Computed values

We ran r2SCAN+rVV10 on a parallel bilayer of CdI2-type ZnCl2 on PtS2 sliding from AbC AbC to AbC BcA stacking (sites lettered from the bottom, anions in capitals, strained to a common lattice) (remark: not checked against measurements) and found that its lattice parameter is 3.527 Å, its isotropic in-plane strain imposed on the PtS2 layer is -0.01 %, its biaxial strain of the CdI2-type ZnCl2 layer is 0.02 %, its change in the electrostatic potential offset (upper vacuum plateau minus lower) is -58.2 mV, its switchable vertical polarization in 2D (half the absolute difference in areal dipole density between the two states) is 0.258 pC/m and its interlayer binding energy (in AbC BcA stacking) is 14.84 meV/Å².
We ran LDA on an α-In2Se3-type monolayer of AlInSe3 (Se-Al-Se-In-Se from the bottom) (relaxed from a polar start, fourfold metal below and sixfold above) (remark: not checked against measurements; another form is lower than the polar one) and found that its lattice parameter is 3.873 Å, its thickness between the outermost atomic planes is 6.42 Å, its height of the central anion above the average metal height is 0.294 Å, its vertical electric polarisation P_2D (upwards taken as positive) is -12.71 pC/m and its V(top vacuum) − V(bottom vacuum) is -1.436 V.
We ran optB86b-vdW on parallel bilayer MoSi2N4 sliding AbBcBbA BcCaCcB → AbBcBbA CaAbAaC (sites lettered from the bottom, anions in capitals) (under a vertical pressure of 2 GPa, sites lettered from the bottom, anions in capitals) (remark: not checked against measurements) and found that its lattice constant set equal to that of the freestanding monolayer is 2.903 Å, its change in the electrostatic potential offset (upper vacuum plateau minus lower) is -402.2 mV, its switchable vertical polarization in 2D (half the absolute difference in areal dipole density between the two states) is 1.781 pC/m, its maximum lateral force per unit area during interlayer sliding is 760 MPa, its second-order 2D elastic constant C11 of a single sheet is 539.1 N/m and its second-order 2D elastic constant C12 of a single sheet is 155.6 N/m.
We ran LDA on MoSSe bilayer undergoing AbA BcB → AbA CaC interlayer sliding, layers S-Mo-Se (lower) and Se-Mo-S (upper) counted from the bottom (under a vertical pressure of 4 GPa, sites lettered from the bottom, anions in capitals) (remark: not checked against measurements) and found that its lattice constant set equal to that of the freestanding monolayer is 3.182 Å, its change in the electrostatic potential offset (upper vacuum plateau minus lower) is 186.7 mV, its switchable vertical polarization in 2D (half the absolute difference in areal dipole density between the two states) is 0.826 pC/m, its energy barrier for interlayer sliding is 45.27 meV per unit cell, its lateral sliding barrier divided by the in-plane cell area is 5.165 meV/Å^2 and its maximum lateral force per unit area during interlayer sliding is 1417 MPa.
We ran r2SCAN+rVV10 on an antiparallel bilayer of CdI2-type ZnCl2 on HfS2 sliding from AbC AcB to AbC BaC stacking (sites lettered from the bottom, anions in capitals, strained to a common lattice) (remark: not checked against measurements) and found that its lattice parameter is 3.589 Å, its isotropic in-plane strain imposed on the HfS2 layer is -1.05 %, its biaxial strain of the CdI2-type ZnCl2 layer is 1.77 %, its change in the electrostatic potential offset (upper vacuum plateau minus lower) is -24.3 mV, its switchable vertical polarization in 2D (half the absolute difference in areal dipole density between the two states) is 0.108 pC/m and its E_bind in the AbC AcB configuration is 14.45 meV/Å^2.
When the AcBbA BcCaB to AcBbA CaAbC sliding transition in a bilayer of α-In2Se3-type Al2Se3 with the fourfold sides facing (sites lettered from the bottom, anions in capitals) is calculated with LDA (remark: not checked against measurements), the lattice constant set equal to that of the freestanding monolayer is 3.711 Å, the change in the electrostatic potential offset (upper vacuum plateau minus lower) is -15.3 mV, the switchable vertical polarization in 2D (half the absolute difference in areal dipole density between the two states) is 0.068 pC/m, the maximum lateral force per unit area during interlayer sliding is 254 MPa, the second-order 2D elastic constant C11 of a single sheet is 102.8 N/m and the second-order 2D elastic constant C12 of a single sheet is 31.6 N/m.
When a bilayer of ZrSSe (S-Zr-Se from the bottom) on GaSe sliding from AbbA BcA to AbbA CaB stacking (sites lettered from the bottom, anions in capitals, strained to a common lattice) is calculated with r2SCAN+rVV10 (remark: not checked against measurements), the lattice parameter is 3.742 Å, the isotropic in-plane strain imposed on the GaSe layer is -0.22 %, the biaxial strain of the ZrSSe (S-Zr-Se from the bottom) layer is 0.25 %, the lone-ZrSSe-layer potential step magnitude on this lattice is 0.076 V, the change in the electrostatic potential offset (upper vacuum plateau minus lower) is 35.4 mV and the switchable vertical polarization in 2D (half the absolute difference in areal dipole density between the two states) is 0.157 pC/m.
When the PtSSe/HfS2 heterobilayer (PtSSe on top, ordered S-Pt-Se from the bottom) under interlayer sliding from AbC AbC to AbC BcA stacking (sites lettered from the bottom, anions in capitals, strained to a common lattice) is calculated with optB86b-vdW (remark: not checked against measurements), the lattice parameter is 3.619 Å, the change in the electrostatic potential offset (upper vacuum plateau minus lower) is 107.2 mV and the switchable vertical polarization in 2D (half the absolute difference in areal dipole density between the two states) is 0.475 pC/m.